In₂AgPd₃Ti₂ [Pn3̄m] / DFT (r2SCAN) / average volume per atom 16.7 Å³/atom